DFT results

At the r2SCAN level, MgNi5As3 (#63) shows a volume-specific absorption cross-section σ_abs/V of a small sphere in H₂O (400–700 nm) of 22 μm²/μm³ and a volume-specific absorption cross-section σ_abs/V of a small sphere in H₂O (700–1350 nm) of 5.3 μm²/μm³.